compound & symmetry & system & theory & remark & electron affinity [eV] \\
\hline
GaAlN$_{2}$ & P4/mmm & (110) facet, 12.4 Å film & PBEsol & - & 3.52 \\
WMoS$_{2}$Se$_{2}$ & Pm & two-dimensional (2D) nanosheet, 2 layers & rev-vdW-DF2 & doubtful & 5.17 \\